Relaxed structures from a DFT study of SiH2CH3 adsorbed on Si-terminated hexagonal MoSi2(10-11)

They can include metastable forms and reference structures, such as a clean host or a free molecule. Learned potentials proposed many of the starting structures, and made any amorphous part.

A slab (CH5Mo18Si43), relaxed in rev-vdW-DF2 with the first 27 atoms held:
67
Lattice="10.3614 0 0 -1.1248 10.3002 0 0 0 25" pbc="T T F"
Si 4.466 0.665 6
Si 9.451 2.389 6.018
Si 7.545 4.098 6
Si 2.169 5.822 6.018
Si 0.262 7.532 6
Si 5.248 9.255 6.018
Si 1.502 1.751 6.596
Si 4.58 5.184 6.596
Si 7.659 8.617 6.596
Si 7.383 1.099 7.139
Mo 5.476 2.832 7.148
Si 0.1 4.532 7.139
Mo 8.555 6.265 7.148
Si 3.179 7.965 7.139
Mo 1.273 9.699 7.148
Mo 9.818 0.487 7.717
Mo 2.536 3.92 7.717
Mo 5.614 7.354 7.717
Si 3.408 1.566 8.296
Mo 8.417 3.292 8.287
Si 6.487 4.999 8.296
Mo 1.134 6.726 8.287
Si -0.796 8.433 8.296
Mo 4.213 10.159 8.287
Si 0.491 2.657 8.839
Si 3.57 6.09 8.839
Si 6.649 9.524 8.839
Si 1.388 0.372 9.367
Si 6.376 2.106 9.415
Si 4.473 3.801 9.368
Si 9.436 5.534 9.435
Si 7.548 7.242 9.384
Si 2.158 8.97 9.42
Si 1.483 4.904 10.043
Si 8.768 1.479 10.082
Si 4.562 8.339 10.077
Mo 2.341 2.558 10.48
Mo 5.448 5.98 10.521
Mo 8.502 9.425 10.476
Si 4.267 0.816 10.559
Si 7.348 4.283 10.645
Si 0.063 7.707 10.605
Mo 2.494 7.058 11.132
Mo 6.697 0.189 11.169
Mo 9.785 3.616 11.161
Mo 5.231 3.001 11.589
Mo 1.062 9.931 11.601
Mo 8.401 6.526 11.696
Si 0.321 1.284 11.834
Si 3.324 4.694 11.84
Si 6.445 8.131 11.836
Si 7.65 2.386 12.222
Si 0.47 5.787 12.19
Si 3.445 9.286 12.235
Si 8.728 0.032 12.816
Si 3.214 1.713 12.812
Si 4.44 6.951 12.815
Si -0.948 8.752 12.814
Si 1.481 3.444 12.866
Si 5.715 4.977 12.968
H 8.734 6.494 13.525
Si 7.549 5.657 14.234
H 8.275 4.462 14.772
H 6.632 7.745 15.236
C 7.132 6.848 15.628
H 8.05 7.161 16.148
H 6.464 6.365 16.356
